DFT results

Formula; Case; Method; Remark; Result
Ga-Zn-O in the amorphous phase (Ga:Zn at. ratio 5:1); "Ga atom (bonded to 5 O; 3.17 Å from the defect) at interstitial H (charge -1; as a hydroxyl; nearest metals Ga at 2.3 Å, Ga at 2.6 Å, Ga at 2.7 Å, Zn at 3.0 Å and Ga at 3.2 Å)"; LAK on r²SCAN geometries; "such values missed their lab check; a learned potential made the glass; metals trap two of the electrons; includes a lasting rearrangement of the glass"; quadrupole interaction constant C_Q of the ⁷¹Ga nucleus 23.2 MHz
In-Ga-O in the amorphous phase (In:Ga at. ratio 1:1); Ga atom (bonded to 4 O at 1.86 to 1.96 Å), undefected host, quenched structure no. 8; LAK on r²SCAN geometries; "such values missed their lab check; a learned potential made the glass"; quadrupole interaction constant C_Q of the ⁷¹Ga nucleus 19.6 MHz
amorphous indium gallium zinc oxide with an atomic ratio of In:Ga:Zn = 1:4:1; "Ga atom (bonded to 5 O; 3.52 Å from the defect) at an O vacancy (charge 0; the missing O was bonded to 1 In, 2 Ga and 1 Zn; nearest metals Ga at 1.5 Å, Zn at 1.8 Å, In at 2.3 Å, Ga at 2.8 Å and Zn at 3.1 Å)"; DFT (r2SCAN); "such values missed their lab check; a learned potential made the glass"; "quadrupole interaction constant C_Q of the ⁷¹Ga nucleus 12.1 MHz; EFG asymmetry parameter η 0.27"
amorphous In-Ga-Zn oxide (In:Ga:Zn = 2:1:2); Ga atom (bonded to 4 O at 1.80 to 1.98 Å), defect-free, quenched sample 6; r²SCAN with semicore states; "such values missed their lab check; a learned potential made the glass"; quadrupole interaction constant C_Q of the ⁷¹Ga nucleus 31.1 MHz
Ga-Zn-O in the amorphous phase (Ga:Zn at. ratio 1:1); Ga atom (bonded to 4 O at 1.83 to 1.87 Å) (the lower in coupling of 2 such), undefected host, quenched structure no. 7; LAK on r²SCAN geometries; "such values missed their lab check; a learned potential made the glass"; quadrupole interaction constant C_Q of the ⁷¹Ga nucleus 14.9 MHz
amorphous In-Ga-Zn oxide (In:Ga:Zn = 1:3:6); "Ga atom (with a share of the trapped electrons; neighbours O at 1.86, 1.87 and 1.88 Å; nearest metal Zn at 2.58 Å; 1.71 Å from the defect) at an O vacancy with one H 2.9 Å away (charge -1; as H on metal; the missing O was bonded to 1 Ga and 3 Zn; the metals nearest to the vacant site are Zn at 1.7 Å, Ga at 1.7 Å, Zn at 1.7 Å, Zn at 2.6 Å and Zn at 2.9 Å)"; LAK on r²SCAN geometries; "such values missed their lab check; a learned potential made the glass; metals trap two of the electrons, and in HSE06 such forms are almost never as stable as charge +1"; "quadrupole interaction constant C_Q of the ⁷¹Ga nucleus -9.0 MHz; EFG asymmetry parameter η 0.45"
In-Ga-O in the amorphous phase (In:Ga at. ratio 1:2); "Ga atom (bonded to 4 O; 2.38 Å from the defect) at interstitial H (charge +1; as a hydroxyl; nearest metals Ga at 2.4 Å, Ga at 2.5 Å, In at 2.6 Å, Ga at 2.9 Å and In at 3.3 Å)"; DFT (r2SCAN); "such values missed their lab check; a learned potential made the glass; includes a lasting rearrangement of the glass"; "quadrupole interaction constant C_Q of the ⁷¹Ga nucleus 9.0 MHz; EFG asymmetry parameter η 0.74"
Ga-Zn-O in the amorphous phase (Ga:Zn at. ratio 2:1); "Ga atom (bonded to 4 O; 3.18 Å from the defect) at interstitial H (charge -1; as a hydroxyl; nearest metals Ga at 2.4 Å, Zn at 2.5 Å, Zn at 2.7 Å, Ga at 3.2 Å and Ga at 3.2 Å)"; DFT (r2SCAN); "such values missed their lab check; a learned potential made the glass; metals trap two of the electrons"; "quadrupole interaction constant C_Q of the ⁷¹Ga nucleus -15.5 MHz; EFG asymmetry parameter η 0.12"
Ga-Zn-O in the amorphous phase (Ga:Zn at. ratio 1:2); Ga atom (bonded to 4 O at 1.81 to 1.89 Å) (the lower in coupling of 2 such), undefected host, quenched structure no. 4; r²SCAN with semicore states; "such values missed their lab check; a learned potential made the glass"; quadrupole interaction constant C_Q of the ⁷¹Ga nucleus -13.5 MHz
In-Ga-O in the amorphous phase (In:Ga at. ratio 1:5); Ga atom (bonded to 4 O at 1.82 to 1.87 Å) (the higher in coupling of 2 such), undefected host, quenched structure no. 3; LAK on r²SCAN geometries; "such values missed their lab check; a learned potential made the glass"; quadrupole interaction constant C_Q of the ⁷¹Ga nucleus 12.5 MHz
In-Ga-O in the amorphous phase (In:Ga at. ratio 2:1); "Ga atom (with a share of the trapped electrons; neighbours O at 1.88, 1.91, 1.95 and 2.11 Å; nearest metal Ga at 2.49 Å; 2.09 Å from the defect) at an O vacancy holding one H (charge -1; as H on metal; the missing O was bonded to 2 In and 2 Ga; nearest metals In at 1.9 Å, Ga at 2.1 Å, In at 2.2 Å, Ga at 2.3 Å and Ga at 3.4 Å)"; HSE06 on r²SCAN geometries; "such values missed their lab check; a learned potential made the glass; it may ionize in a larger cell; metals trap two of the electrons, and in HSE06 such forms are almost never as stable as charge +1; includes a lasting rearrangement of the glass"; "quadrupole interaction constant C_Q of the ⁷¹Ga nucleus -17.4 MHz; EFG asymmetry parameter η 0.69"
amorphous indium gallium zinc oxide with an atomic ratio of In:Ga:Zn = 2:3:1; Ga atom (bonded to 5 O at 1.85 to 2.14 Å), undefected host, quenched structure no. 3; LAK on r²SCAN geometries; "such values missed their lab check; a learned potential made the glass"; quadrupole interaction constant C_Q of the ⁷¹Ga nucleus -14.6 MHz
amorphous indium gallium zinc oxide with an atomic ratio of In:Ga:Zn = 1:2:1; "Ga atom (bonded to 4 O; 2.86 Å from the defect) at interstitial H (charge +1; as a hydroxyl; nearest metals Ga at 2.3 Å, Ga at 2.4 Å, In at 2.8 Å, Ga at 2.9 Å and In at 3.0 Å)"; LAK on r²SCAN geometries; "such values missed their lab check; a learned potential made the glass; includes a lasting rearrangement of the glass"; quadrupole interaction constant C_Q of the ⁷¹Ga nucleus -14.7 MHz
amorphous indium gallium zinc oxide with an atomic ratio of In:Ga:Zn = 10:1:1; "Ga atom (with a share of the trapped electrons; neighbours O at 1.88, 1.89 and 1.89 Å; nearest metal In at 2.75 Å; 1.5 Å from the defect) at an O vacancy (charge 0; the missing O was bonded to 2 In and 1 Ga; nearest metals Ga at 1.5 Å, In at 1.6 Å, In at 2.3 Å, In at 3.2 Å and In at 3.5 Å)"; LAK on r²SCAN geometries; "such values missed their lab check; a learned potential made the glass"; "quadrupole interaction constant C_Q of the ⁷¹Ga nucleus -8.0 MHz; EFG asymmetry parameter η 0.64"
amorphous indium gallium zinc oxide with an atomic ratio of In:Ga:Zn = 3:2:1; "Ga atom (bonded to 5 O; to 4 O without the defect; 2.67 Å from the defect) at an O vacancy (charge +2; the missing O was bonded to 1 In, 2 Ga and 1 Zn; nearest metals In at 2.3 Å, Zn at 2.4 Å, Ga at 2.6 Å, Ga at 2.7 Å and Ga at 3.1 Å)"; HSE06 on r²SCAN geometries; "such values missed their lab check; a learned potential made the glass"; quadrupole interaction constant C_Q of the ⁷¹Ga nucleus 21.2 MHz
Ga2O3 in the amorphous phase; "Ga atom (bonded to 5 O; to 6 O without the defect; 3.84 Å from the defect) at an O vacancy (charge +2; the missing O was bonded to 4 Ga; nearest metals Ga at 2.1 Å, Ga at 2.1 Å, Ga at 2.3 Å, Ga at 2.4 Å and Ga at 3.1 Å)"; HSE06 on r²SCAN geometries; "such values missed their lab check; a learned potential made the glass"; quadrupole interaction constant C_Q of the ⁷¹Ga nucleus -14.6 MHz
amorphous indium gallium zinc oxide with an atomic ratio of In:Ga:Zn = 5:1:3; "Ga atom (bonded to 4 O; 3.16 Å from the defect) at an O vacancy (charge 0; the missing O was bonded to 2 In, 1 Ga and 1 Zn; nearest metals In at 1.7 Å, In at 1.9 Å, Zn at 2.6 Å, Ga at 3.2 Å and Ga at 3.3 Å)"; DFT (r2SCAN); "such values missed their lab check; a learned potential made the glass"; "quadrupole interaction constant C_Q of the ⁷¹Ga nucleus 14.8 MHz; EFG asymmetry parameter η 0.82"
amorphous indium gallium zinc oxide with an atomic ratio of In:Ga:Zn = 5:1:6; "Ga atom (bonded to 5 O; 3.69 Å from the defect) at an O vacancy (charge 0; the missing O was bonded to 2 In and 2 Zn; nearest metals In at 1.8 Å, In at 1.9 Å, Zn at 2.0 Å, Zn at 2.6 Å and Ga at 3.7 Å)"; HSE06 on r²SCAN geometries; "such values missed their lab check; a learned potential made the glass"; quadrupole interaction constant C_Q of the ⁷¹Ga nucleus -10.8 MHz
amorphous indium gallium zinc oxide with an atomic ratio of In:Ga:Zn = 1:1:2; "Ga atom (with a share of the trapped electrons; neighbours O at 1.87, 1.93 and 1.93 Å; nearest metal Zn at 2.58 Å; 1.62 Å from the defect) at an O vacancy (charge 0; the missing O was bonded to 1 Ga and 2 Zn; nearest metals Zn at 1.6 Å, Ga at 1.6 Å, Zn at 2.1 Å, Zn at 3.3 Å and Ga at 3.3 Å)"; DFT (r2SCAN); "such values missed their lab check; a learned potential made the glass; includes a lasting rearrangement of the glass"; "quadrupole interaction constant C_Q of the ⁷¹Ga nucleus -20.3 MHz; EFG asymmetry parameter η 0.22"
low-density amorphous InGaZnO4 (5.24 g/cm³); "Ga atom (bonded to 5 O; to 4 O without the defect; 3.21 Å from the defect) at an O vacancy (charge +2; the missing O was bonded to 1 In and 2 Ga; nearest metals Ga at 2.0 Å, In at 2.6 Å, Zn at 2.8 Å, Ga at 2.8 Å and Ga at 3.2 Å)"; LAK on r²SCAN geometries; "such values missed their lab check; a learned potential made the glass; includes a lasting rearrangement of the glass"; quadrupole interaction constant C_Q of the ⁷¹Ga nucleus -13.9 MHz
amorphous indium gallium zinc oxide with an atomic ratio of In:Ga:Zn = 4:1:1; "Ga atom (bonded to 5 O; 2.64 Å from the defect) at an O vacancy holding one H (charge -1; as H on metal; the missing O was bonded to 3 In and 1 Zn; nearest metals In at 1.9 Å, Zn at 2.2 Å, In at 2.3 Å, In at 2.5 Å and Ga at 3.2 Å)"; DFT (r2SCAN); "such values missed their lab check; a learned potential made the glass; it may ionize in a larger cell; metals trap two of the electrons, and in HSE06 such forms are almost never as stable as charge +1"; "quadrupole interaction constant C_Q of the ⁷¹Ga nucleus 23.4 MHz; EFG asymmetry parameter η 0.20"
amorphous indium gallium zinc oxide with an atomic ratio of In:Ga:Zn = 1:3:2; Ga atom (bonded to 5 O at 1.89 to 1.98 Å), undefected host, quenched structure no. 6; r²SCAN with semicore states; "such values missed their lab check; a learned potential made the glass"; quadrupole interaction constant C_Q of the ⁷¹Ga nucleus 15.7 MHz